DFT results

DFT (LDA) run on Ag2BiSbF8 (space group I4/mmm) finished: CBM effective mass = 0.48 m_e
r2SCAN+D3(BJ) run on W₃SeS₄Te (space group Cm) finished: CBM effective mass = 0.57 m_e
DFT (r2SCAN) run on SnLiRbCl₆ (space group P312) finished: CBM effective mass = 1.12 m_e
HISS run on Ge₆SnSe₈ (space group R3̄), 2D sheet, 2L finished: CBM effective mass = 0.43 m_e
MS-PBEl run on Y2O3 (space group C2/m) finished: CBM effective mass = 0.80 m_e
hybrid DFT (HSE06) run on Na₂RbAs (space group Pmmn) finished: CBM effective mass = 0.11 m_e
DFT (r2SCAN) run on ordered Ba₀.₅Ca₀.₅As (space group P6̄2m) (remark: doubtful: the gap is so narrow that the bands may be inverted) finished: CBM effective mass = 0.27 m_e
HSE06+D3 run on SiBiTe₃ (space group R3̄), 2D sheet, 3L finished: CBM effective mass = 0.12 m_e
hybrid DFT (HSE06) run on CuI₂Br (space group P2₁/m) finished: CBM effective mass = 1.78 m_e
HSE06+D3 run on CdI2-type SiS2 (space group P-3m1), sheet, 3 layers finished: CBM effective mass = 0.26 m_e
DFT (PBEsol) run on Po₂SO₃ (space group Pn3̄m) finished: CBM effective mass = 0.12 m_e
mBJ run on In4AsPSb2 (space group I-4) finished: CBM effective mass = 0.04 m_e
SCAN+rVV10 run on Cd₃MgS₂Te₂ (space group Cm) finished: CBM effective mass = 0.13 m_e
hybrid DFT (HSE06) run on rutile (TiO₂) (remark: doubtful) finished: CBM effective mass = 0.85 m_e [lab value: TiO2 (anatase, I41/amd): electron mass = 1 m_e (approximate)]
hybrid DFT (HSE06) run on SnAuScS₄ (space group Imma) finished: CBM effective mass = 0.22 m_e
mTASK run on Te₂As₂Se (space group R3̄m) finished: CBM effective mass = 0.11 m_e
DFT (PBEsol) run on Li4Tl2Al2SeS7 (space group P1) finished: CBM effective mass = 0.36 m_e
DFT (PBEsol) run on SnSr₄BaS₆ (space group C2/m) (remark: doubtful) finished: CBM effective mass = 0.43 m_e
HSE06+D3 run on TaNaBr₆ (space group C2/m), 2D sheet, 1L (remark: doubtful) finished: CBM effective mass = 1.65 m_e
mBEEF run on ZnCdBeTe₃ (space group P3m1) finished: CBM effective mass = 0.14 m_e
WC run on LiKRbAs (space group P2₁/m) finished: CBM effective mass = 0.15 m_e
DFT (r2SCAN) run on Bi₂Sb₄O₈BrCl (space group I4/mmm) finished: CBM effective mass = 0.30 m_e
r2SCAN+D3(BJ) run on GeSSe (space group P2₁/c) finished: CBM effective mass = 0.55 m_e
DFT (r2SCAN) run on ZnCaO₂ (space group P3₁21) finished: CBM effective mass = 0.40 m_e